Computed values

crystal, system, theory, remark, log10 of the forward rate constant from the adsorbed state (s⁻¹) at 250 °C
amorphous SiO2 film surface with an areal OH density of 4.1/nm², "reaction O-[C3H9Si]* + Hf(MeCp)2Me2 → O-Hf(MeCp)2Me* + [C3H9Si]Me (Hf(MeCp)2Me2 = dimethylbis(methylcyclopentadienyl)hafnium) at a full inhibitor layer of (dimethylamino)trimethylsilane (bound by SiMe3(NMe2) + H* → SiC3H9* + C2H7N; 2.8 per nm²), 1.45 nm² cell, gas at 10 Pa", transition-state theory on ωB97M-V//r2SCAN+rVV10, not checked against measurements; a higher saddle may lie on the way; one patch of a glass that a learned potential made; the slab has a lower form; with estimated vibrations, -17.3